[DFT-r2SCAN] Sc at the Σ17 (530)/[001] STGB of body-centered cubic Mo, substitutional at the most open Mo site, one solute per 0.87 nm² (remark: this method missed its lab check): segregation energy relative to a substitutional site in bulk Mo (negative = favorable segregation) = -0.48 eV